Calculated properties

Formula, Space group, Case, Theory, Volume per atom [Å³ per atom]
YAlN2, P4/mmm, -, DFT (r2SCAN), 12
Mn3Co6Ga2Ge, No. 164, -3% strain applied along the [11-20] axis, MACE-MPA-0 (machine-learned potential), 12